First-principles data

α-cristobalite SiO2(101) with 4.9 single silanols per nm², band of the C-C stretch of CH bonded to two C and Ru (mixed with the bend of CH bonded to two C and Ru; the lower in wavenumber of 2 such; 2 modes per cell) at the reacting site before the step O-Ru(EtCp)* + N2H4 → O-Ru(NHNH2)* + EtCpH (earlier: Ru(EtCp)(dmpd) binds at O-H and loses dmpd as Hdmpd; dmpd = 2,4-dimethylpentadienyl), 1.6 nm² cell; DFT-PBEsol (remark: such values missed their lab check in r2SCAN+rVV10; another conformer than in r2SCAN+rVV10); intensity-weighted band center in the harmonic approximation 1359 cm⁻¹
otherwise bare Si(001)-2×1, band of the twist of SiH2 bonded to two Ge (one mode per cell) at the reacting site before the step SiH2* → SiH* + H* (bridging neighbouring atoms of two dimers in one row (Ge and Ge)), 2.4 nm² cell; rev-vdW-DF2; harmonic wavenumber 545 cm⁻¹
(10-10) surface of β-Si3N4 bearing 4.5 NH2 and 4.5 NH per square nanometer, band of the antisymmetric C-H stretch of CH3 bonded to N (the highest in wavenumber of 3 such; 5 modes per cell) at the reacting site after the step N-H* + Hf(NMe2)4 → N-Hf(NMe2)3* + HNMe2, 1.3 nm² cell; rev-vdW-DF2 (remark: such values missed their lab check in r2SCAN+rVV10; the product may have lower forms); intensity-weighted band center in the harmonic approximation 2973 cm⁻¹